First-principles data

TiZr<sub>2</sub>N (Immm, orthorhombic), (1 0 0) facet, 4.9 Å thick / GGA-PBEsol / D(E) averaged from about 0.2 eV below to about 0.2 eV above E<sub>F</sub> 0.949 states/eV per atom
zinc silicate (I-42m, tetragonal) / DFT-LDA / direction-averaged hole mass m<sub>h</sub> (harmonic mean) 1.859 m_e
Ir<sub>2</sub>CaO<sub>6</sub> (P-31m, trigonal) / MACE-MPA-0 (machine-learned potential) / formation energy per atom -1.43 eV per atom
Pt<sub>2</sub>RhB (Pmmn, orthorhombic), (1 0 0) facet, 4.2 Å thick / r²SCAN / electron work function 5.12 eV
Y3Co (Pnma), (001) surface, 6.2 Å film / r²SCAN / calculated E<sub>gap</sub> 0.00 eV; vs observed: bulk Y3Co (Pnma): band gap = 0 eV (a metal, no gap)
SnGe<sub>5</sub> (P2<sub>1</sub>/m, monoclinic), (0 1 0) facet, H-terminated 8.2 Å slab / DFT-LDA / ionization potential 4.54 eV
Pu<sub>4</sub>SO<sub>3</sub>F<sub>4</sub> (I-42m, tetragonal) / r²SCAN / maximum atom-resolved spin moment 4.999 μ_B
AlGaS<sub>3</sub> (Pnma, orthorhombic), (0 1 0) facet, 3.6 Å thick / GGA-PBEsol / conduction band minimum below the vacuum level 4.00 eV
PdIrGe<sub>2</sub> (Pmn2<sub>1</sub>, orthorhombic), (1 0 0) facet, 10.9 Å thick / GGA-PBEsol / D(E) averaged from about 0.2 eV below to about 0.2 eV above E<sub>F</sub> 0.366 states/eV per atom
Hg<sub>4</sub>CdSe<sub>2</sub>Te<sub>3</sub> (I-4m2, tetragonal), (1 0 0) facet, 9.0 Å thick / HSE / ionization potential 5.58 eV
AgYCaS<sub>3</sub> (P2<sub>1</sub>/m, monoclinic), (1 0 0) facet, 21.9 Å thick / r²SCAN / specific surface energy 0.91 J/m^2
Mn2Pt5Zn, (100) film, about 8 Å thick ({110} on the underlying cubic axes), with Fe for the outermost Mn / HSE / magnetic moment per atom 1.19 μB per atom